{"compound": "TaVMn2Ir2Al2", "space_group": "P-4m2", "system": "neutral manganese on the tantalum site (Mn_Ta), 32-atom supercell", "method": "DFT (r2SCAN)", "remark": "doubtful: the run may have ended in a false, metastable or unconverged electronic or spin state", "density of states within about 0.4 eV of the Fermi energy [states/eV per atom]": 0.455, "spin polarization around the Fermi energy [%]": -34.06, "net spin magnetic moment per cell [μB]": 8.012, "largest atomic spin magnetic moment [μB]": 3.775}